First-principles data

PBE0 run on LiSb₃O₄Cl₂ in Amm2 finished: lowest optical phonon frequency at Γ (imaginary shown as negative) = 77.27 1/cm
AM05 run on Fe₆SnSi in P4/mmm finished: average DOS within approximately ±0.2 eV of the Fermi level = 0.795 states/eV per atom, spin polarization near the Fermi level = -30.59 %, largest atomic spin magnetic moment = 2.613 Bohr magnetons